Crystal; Case; Functional; Remark; N 1s core-level binding energy (CLBE, from the surface's pre-adsorption vacuum level, aligned to one measured peak) [eV]; ΔBE(N 1s) vs. the substrate peak [eV]
clean β-Si₃N₄(10-10) surface; "surface N atom (bonded to 2 Si, and to Si of the adsorbate; level with the adsorbate-free surface's top heavy atom) beside reacted SiMe3Cl (split into C3H9Si (on N) and Cl (on Si)), surface concentration Γ = 0.76 nm⁻²"; PBEsol ΔSCF on r2SCAN+rVV10 geometries; "its lab check passed, but had no case like this; other products may be lower"; 403.07; -0.59